* Cs2Pb2(CO3)2(O2) [C2/m]: DFT (r2SCAN) formation energy -1.4 eV/atom
* Ni4 P7 [R3]: DFT (r2SCAN) formation energy -0.3 eV/atom
* RbLiSi2O5 [Cc]: DFT (r2SCAN) formation energy -2.8 eV/atom
* K3TcNCl4 [P4/mmm]: r2SCAN+rVV10 formation energy -1.5 eV/atom
* Au1 Cs1 Se1 [Cmcm]: hybrid DFT (HSE06) formation energy -0.9 eV/atom
* double perovskite LiBa2ReO6 [Fm-3m]: DFT (r2SCAN) formation energy -2.6 eV/atom
* Br6 Li1 Mn1 Tc1 [P312]: r2SCAN+U+rVV10 formation energy -1.0 eV/atom
* I1 Tl1 [P63/mmc]: r2SCAN+rVV10 formation energy -0.7 eV/atom; vs measured: I1 Tl1 (Cmcm): formation enthalpy -124 kJ/mol
* Co1 Lu1 Ru1 Sn1 [F-43m], without spin polarization: DFT (r2SCAN) formation energy -0.3 eV/atom
* Li3 O8 V4 [C2/m]: r2SCAN+U formation energy -2.5 eV/atom
* Li1 Pd1 Sc1 Sn1 [F-43m]: DFT (PBE) formation energy -0.8 eV/atom
* Ag1 Au1 La1 [P-62m]: DFT (r2SCAN) formation energy -0.6 eV/atom